Computed values

Within transition-state theory on rev-vdW-DF2//r²SCAN+rVV10, the reaction [C2H3O2]* + AlMe3 → Me* + [C2H3O2]AlMe2 (AlMe3 = trimethylaluminium) at a full inhibitor layer of acetic acid (bound by AcOH + OH* → C2H3O2* + H2O; 3.4 per nm²) on amorphous SiO2 with 4.1 OH per 100 Å² of surface (10 Pa gas pressure, 1.45 nm² cell) (remark: not checked against measurements; from a constrained structure, not a true saddle; one patch of a glass that a learned potential made; the slab has a lower form; with estimated vibrations) is found to have a log₁₀ of the net reaction rate per surface site (s⁻¹) at 150 °C, side reactions ignored of -3.3, a log₁₀ of the net reaction rate per surface site (s⁻¹) at 250 °C, side reactions ignored of -3.0 and a log₁₀ of the net reaction rate per surface site (s⁻¹) at 350 °C, side reactions ignored of -2.7.